{"compound": "gas-phase DI channel e⁻ + SeI3 → 2e⁻ + SeI2⁺ + I", "method": "B2GP-PLYP-D3(BJ)//ωB97X-D3(BJ)", "remark": "not checked against measurements", "thermochemical reaction threshold ΔE(0 K) [eV]": 8.81}
{"compound": "Li2CuAs", "space_group": "P63/mmc", "system": "r2SCAN-relaxed structure", "method": "r2SCAN+SOC", "ρλ along the a axis at constant λ [×10⁻¹⁶ Ω m²]": 48.5, "resistivity–mean free path product for transport along c, constant-λ approximation [×10⁻¹⁶ Ω m²]": 165, "resistivity times electron mean free path (same λ for all states, from the directional mean of the conductivity) [×10⁻¹⁶ Ω m²]": 63.4}